rev-vdW-DF2 run on Ba₃BiC₃H₃TeIF₆ [P3] finished: formation enthalpy = -2.09 eV/atom
DFT-r2SCAN run on NbV₃Co₄Si₄ [P4̄3m] finished: formation enthalpy = -0.54 eV/atom
DFT-r2SCAN run on RbNi₂P₂ [C2/m] finished: formation enthalpy = -0.60 eV/atom
r²SCAN+U run on GeWO4 [P213] finished: formation enthalpy = -1.83 eV/atom
r²SCAN+rVV10 run on BaCdTe2 [P3m1] finished: formation enthalpy = -1.16 eV/atom
DFT-r2SCAN run on Ca₂LaTaO₆ [P1̄] finished: formation enthalpy = -3.45 eV/atom
r²SCAN+rVV10 run on GeNbCl₈ [Cmmm] finished: formation enthalpy = -1.37 eV/atom
DFT-r2SCAN run on BaB₃N₃F₂ [P3̄] finished: formation enthalpy = -2.28 eV/atom